{"compound": "V4HfSe10", "space_group": "P-3m1, no. 164", "method": "PBEsol+DMFT", "largest long-lived d-shell local moment in the paramagnetic state [μ_B]": 0.816, "largest unscreened (instantaneous) d-shell local moment [μ_B]": 1.969, "quasiparticle mass renormalization": 1.742}
{"compound": "Ba2PdO4", "space_group": "Cmmm", "method": "PBEsol+DMFT", "largest long-lived d-shell local moment in the paramagnetic state [μ_B]": 0.008, "largest unscreened (instantaneous) d-shell local moment [μ_B]": 1.117}